First-principles data

ZnGa2GeO6 (space group P-3m1) was studied in PET-MAD-S 1.6+D3(BJ) (machine-learned potential), where its wavenumber of the lowest-lying optical phonon at the Brillouin zone centre (negative if imaginary) equals 45.90 1/cm, its lattice thermal conductivity at 300 K, averaged over x, y and z equals 14.28 W m-1 K-1, its κ_lat ⊥ c at 300 K equals 20.50 W m-1 K-1, its lattice thermal conductivity parallel to c (300 K) equals 1.845 W m-1 K-1 and its mean κ_lat of the monoisotopic crystal at T = 300 K equals 14.58 W m-1 K-1. tetragonal HgCa₂NSb (space group P4/mmm) was studied in optB86b-vdW, where its E_form equals -0.71 eV per atom.